Computed values

When ScInSe$_{2}$ (space group P6$_{3}$/mmc) ((0001) biaxial strain, ε = -2%) is calculated with r2SCAN-L, the V/N is 24.8 Å³ per atom.
We ran PBEsol on RhNiAl$_{2}$ (space group Fm$\bar{3}$m) and found that its V/N is 12.6 Å³ per atom.
When ordered Si$_{0.5}$Ge$_{0.5}$ (space group R$\bar{3}$m) ((11$\bar{2}$0) biaxial strain, ε = +2%) is calculated with PET-OMat-S (machine-learned potential), the lowest ω$_{opt}$(Γ) (< 0 if imaginary) is 55.28 1/cm.
We ran r2SCAN on AgScIrPt (space group F$\bar{4}$3m) and found that its V/N is 16.4 Å³ per atom.